Simulation summary

Calculations on ScNiSi3 in Cmmm with DFT-HSE06 yield a DOS within ~0.2 eV of EF of 0.204 states/eV per atom.